With DFT-PBEsol, we obtain for orthorhombic Cu2GeHgS2Se2 (Fmm2) a lowest zone-center optical phonon frequency (negative if imaginary) of 34.89 cm-1.

Calculations on tetragonal Al4Ir5Mo (P4/mmm) with DFT-PBEsol yield a lowest zone-center optical phonon frequency (negative if imaginary) of 63.63 cm-1.

Calculations on tetragonal TiV2 (I4/mmm) with PET-MAD-S 1.6 (machine-learned potential) yield a lowest zone-center optical phonon frequency (negative if imaginary) of 199.4 cm-1.

Calculations on orthorhombic Mo6NbTa2W3 (Immm) with DFT-PBEsol yield a lowest zone-center optical phonon frequency (negative if imaginary) of 121.2 cm-1.

With MACE-MPA-0 (machine-learned potential), we obtain for tetragonal Fe4Hf3Zr (P4/mmm) a lowest zone-center optical phonon frequency (negative if imaginary) of 54.27 cm-1.

With DFT-PBEsol, we obtain for tetragonal Cs3O4Pt (I4/mmm) a lowest zone-center optical phonon frequency (negative if imaginary) of 44.82 cm-1.

Calculations on orthorhombic Ge2PtRh (Pmn2_1) with DFT-PBEsol yield a lowest zone-center optical phonon frequency (negative if imaginary) of 71.73 cm-1.

Calculations on FeCo6Ni2 (Immm) with EAM (force field) yield a lowest zone-center optical phonon frequency (negative if imaginary) of 106.1 cm-1.

With DFT-PBEsol, we obtain for Mg2Cd3S4Te (R3m) a lowest zone-center optical phonon frequency (negative if imaginary) of 26.35 cm-1.

With EAM (force field), we obtain for trigonal AgAl3Ti2 (P3m1) a lowest zone-center optical phonon frequency (negative if imaginary) of 36.14 cm-1.

Calculations on Sc8C2N3 (C2/m) with DFT-PBEsol yield a lowest zone-center optical phonon frequency (negative if imaginary) of 192.0 cm-1.

With MEAM (force field), we obtain for V3Co7 (C2/m) a lowest zone-center optical phonon frequency (negative if imaginary) of 98.67 cm-1.

Calculations on orthorhombic Ca3Cu2O5 (Immm) with SevenNet-0 (machine-learned potential) yield a lowest zone-center optical phonon frequency (negative if imaginary) of 70.91 cm-1.

Calculations on hexagonal Ag2AsBa2Sb (P-6m2) with DFT-PBEsol yield a lowest zone-center optical phonon frequency (negative if imaginary) of 55.02 cm-1.

Calculations on monoclinic GaInZn (C2/m) with DFT-PBEsol yield a lowest zone-center optical phonon frequency (negative if imaginary) of 57.39 cm-1.

With PET-OMat-S (machine-learned potential), we obtain for tetragonal AlCu2LaMg (I-4m2) a lowest zone-center optical phonon frequency (negative if imaginary) of 98.78 cm-1.